compound, space group, system, functional, result
MgCdPb2Sb4, I-4, -, DFT-PBEsol, density of states within about 0.2 eV of the Fermi energy 0.088 states/eV per atom
B1 columbium carbide, -, +1.5% [111] uniaxial strain, BEEF-vdW, density of states within about 0.2 eV of the Fermi energy 0.379 states/eV per atom; avg. Fermi velocity vF 7.790 10⁵ m/s; E_strain 3.055 meV/atom; σ_uniaxial (tensile > 0) 6.139 GPa